c-Si, substitutional Nb, charge 0, spin 1/2, about D2d symmetry, nucleus: Si with 4 Si at 2.35 to 2.36 Å, 3.84 Å from the atom with the most spin, mean of 4 alike; HSE06 hybrid DFT; atomic spin population (Voronoi partitioning): -0.001 electrons; site-projected net spin of p character (PAW sphere): -0.001 electrons